Simulation summary

* ordered Mg0.5Hg0.5I2 [P21/m, no. 11]: PET-OMAD-S+D3(BJ) (machine-learned potential) (remark: without LO-TO splitting) top zone-centre optical mode 298 cm⁻¹